Calculated properties

| Compound | Symmetry | Case | Method | Remark | ΔE_sub [eV] |
|---|---|---|---|---|---|
| Sn₄Ag₁₁Ni | Pmm2, no. 25 | In substituting for Sn (InSn) (site 1 of 4), 1 of 8 replaced | HSE | doubtful: it includes the strain energy of another functional's geometry | -0.24 |
| GaPdRhTi | I4̄m2, no. 119 | Sn substituting for Ga (SnGa), 1 of 8 replaced | HSE | - | 0.80 |
| Zr₇Te | Fm3̄m, no. 225 | P substituting for Te (PTe), 1 of 4 replaced | PET-MAD-S 1.6 (machine-learned potential) | - | -0.17 |
| AgZnBi | C2/m | Cu substituting for Zn, 1 in 8 | r²SCAN | - | 0.16 |
| Ga3Al3P4As2 | Cm | Zn substituting for Ga (site 3 of 3), 1 in 9 | GGA-PBEsol | - | 0.88 |
| CoPO₄ (cobalt(III) phosphate) | Pnma, no. 62 | Mg substituting for Co (MgCo), 1 of 8 replaced | r²SCAN+rVV10 | not the ground state | -3.08 |
| Zr₂MnIn₂S₆ | C2/m, no. 12 | Zn substituting for In (ZnIn), 1 of 6 replaced | DFT-LDA | not the ground state; doubtful: it includes the strain energy of another functional's geometry | 1.10 |
| VNb₃Ta₄ | P4/mmm, no. 123 | Pb substituting for Nb (Pb(Nb)) (14-fold site), 1 of 12 replaced | DFT-LDA | doubtful: it includes the strain energy of another functional's geometry | 0.68 |
| ordered In₀.₆Ga₀.₄P | Cm, no. 8 | Al substituting for In (AlIn) (site 1 of 3), 1 of 9 replaced | PBEsol+D3(BJ) | doubtful: it includes the strain energy of another functional's geometry | -0.78 |
| pilsenite (Bi4Te3) | R-3m | Mg substituting for Bi (3-fold site), 1 in 16 | HSE | doubtful: it includes the strain energy of another functional's geometry | 0.68 |
| KCaCl₃ (potassium calcium trichloride) | Cmcm, no. 63 | Sr substituting for Ca (SrCa), 1 of 6 replaced | HSE | doubtful: it includes the strain energy of another functional's geometry | -0.11 |
| Y₅Ge₃C | P6₃/mcm, no. 193 | Si substituting for Ge (SiGe), 1 of 12 replaced | PET-MAD-S 1.6 (machine-learned potential) | - | 0.44 |